DFT results

r2SCAN predicts that W3N5 in Cm has an energy of formation of -0.49 eV per atom.
r2SCAN gives LiCo3C in No. 221 a shear modulus of 88 GPa and a Young's modulus of 222 GPa.
r2SCAN predicts that EuYBiAuO6 in P-1 has a density of 8.59 g/cm³, an energy above competing phases of 33 meV/atom, a cohesive energy of 5.06 eV/atom and a states at Fermi level of 0.17 per eV per atom.
r2SCAN+rVV10 predicts that La2BiS5 in No. 2 has an energy of formation of -1.72 eV per atom.
HSE06 gives CdZn3As2I2 in C2 a net moment of 0.00 μB per atom.
r2SCAN+rVV10 gives Ir2SiO7 in No. 4 a net moment of 0.00 μB per atom.
HSE06 predicts that MgFe4O7 in No. 15 has a volume of 12.8 Å³ per atom.
r2SCAN gives Cu2VO5 in No. 63 a net moment of 0.00 μB per atom.
r2SCAN predicts that Fe4Co in No. 139 has a net moment of 2.48 μB per atom.
r2SCAN gives In2Ta2O5 in Pm a net moment of 0.00 μB per atom.
r2SCAN predicts that BaRuF5 in P21/c has a shear modulus of 18 GPa and a Young's modulus of 49 GPa.
r2SCAN+U gives Na2FeAlMo2O10 in No. 2 a calculated band gap of 1.82 eV.
r2SCAN predicts that ErNi4B(11-22) in No. 191 (without spin polarization) has a work function of 4.13 eV.
r2SCAN+rVV10 gives Rb6S5F2 in No. 1 a density of 3.22 g/cm³ and a cohesive energy of 3.29 eV/atom.
r2SCAN+rVV10 predicts that MnCoAsF in No. 99 has a largest atomic moment of 4.37 μB, a magnetisation of 0.02 T, a size of the spin polarisation at Fermi level of 5 % and a lead of parallel spins over the best other order of -39 meV per magnetic atom.
PBEsol+DMFT at 600 K with a fixed double counting, paramagnetic gives Zr4Fe4Ge7 in No. 139 (double counting: fixed, kelvin: 600) a paramagnet's gap by DMFT of 0.0 eV, a mass enhancement by DMFT of 2.00, an electronic heat capacity coefficient γ by DMFT, per formula unit of 77.3 mJ/(mol K²), a paramagnet's largest lasting local moment along one axis by DMFT of 0.90 μB and a largest instantaneous local moment along one axis by DMFT of 1.93 μB.